PBEsol+DMFT at 600 K predicts that CrO<sub>5</sub>P (P4/n) has a magnetic ions' share of the states at the poorer edge of that gap of 65 %.